DFT results

(11-20)-oriented Al2CS surface in R-3m, film thickness 4.8 Å by DFT-PBEsol → work function 4.1 eV